DFT results

At the hybrid DFT (HSE06) level, SmNaTe₂ (R3̄m) shows a S_undoped(900 K) of -237 uV/K.
According to DFT (r2SCAN), InBiO₄ (P2/c) (at 300 K) has a phonon frequency below which 50% of the heat is carried of 59 cm-1 and a phonon frequency below which 90% of the heat is carried of 181 cm-1.
According to r²SCAN+rVV10, C8H4N2O2 (P21/c) has a phonon free energy Fph(50 K) of 190 meV/atom, a phonon free energy Fph(100 K) of 189 meV/atom, a phonon free energy Fph(200 K) of 183 meV/atom, a phonon free energy Fph(298 K) of 175 meV/atom, a phonon free energy Fph(600 K) of 130 meV/atom and a phonon free energy Fph(1000 K) of 33 meV/atom.
At the DFT (PBEsol) level, Rh₄FeSi₂ (R3̄m) shows an electrical resistivity at 300 K of 10 μΩ-cm.